r²SCAN + SOC predicts that free holes in orthorhombic Ba4Ti3O10 [#42] has a thermoelectric power at 900 K and a carrier density of 1e+18 cm⁻³ of 841 μV/K, a thermoelectric power at 900 K and a carrier density of 1e+19 cm⁻³ of 642 μV/K, a thermoelectric power at 900 K and a carrier density of 1e+20 cm⁻³ of 444 μV/K and a thermoelectric power at 900 K and a carrier density of 1e+21 cm⁻³ of 244 μV/K.